Calculated properties

[PBEsol] AgBiSe in Pnma, no. 62: formation enthalpy = -0.02 eV per atom
[MACE-MPA-0 (machine-learned potential)] Rb2SeCl4I2 in I4/m, no. 87: formation enthalpy = -1.11 eV per atom
[HSE06] Hf2ZrTaN4 in P3m1, no. 156 (remark: doubtful: it includes the strain energy of another functional's geometry): formation enthalpy = -1.60 eV per atom
[rSCAN] InGa2Al3As4BiSb in Cm (remark: doubtful: it includes the strain energy of another functional's geometry): formation enthalpy = -0.35 eV per atom